Simulation summary

| Formula | Space group | System | Method | Result |
|---|---|---|---|---|
| InScO₃ | P3m1, no. 156 | - | PBE+D3(BJ) | lowest optical phonon at the zone centre (negative if imaginary) 84.09 cm⁻¹ |
| Hf3FeAl2C | Fd-3m | - | GGA-PBE | lattice constant a 12.00 Å |
| WReO₆ | P4/mmm, no. 123 | at p = 4 GPa | GGA-PBEsol | volume 13.4 Å³ per atom |
| SnS2 | - | sheet | PW91 | ionization energy 6.87 eV |
| In4NAs3 | R3m | +1.2% biaxial strain in the (10-10) plane | LDA | density of states within about 0.2 eV of the Fermi level 0.111 states/eV per atom; energy relative to the unstrained cell 2.361 meV/atom; mean in-plane stress, positive in tension 1.316 GPa |
| SrCrO4 | I41/amd | - | GGA-PBEsol | static dielectric constant 7.5 |
| ZrSnS₄ | P2/m, no. 10 | under uniaxial strain of -1% in the [001] direction | HSE | calculated band gap 0.58 eV |
| PbC₅ | P3m1, no. 156 | - | PET-MAD-S 1.6 (machine-learned potential) | elastic constant C11 527.1 GPa; elastic constant C12 146.4 GPa; elastic constant C13 -0.94 GPa; elastic constant C33 159.5 GPa; elastic constant C44 -89.18 GPa |